Pd2AgGa, (110) film, about 8 Å thick, with Li for the outermost Ag by BEEF-vdW -> vacuum work function 4.41 eV
TiVCoAl(110) (F-43m, No. 216), 10.5 Å slab by r²SCAN+rVV10 -> vacuum work function 4.42 eV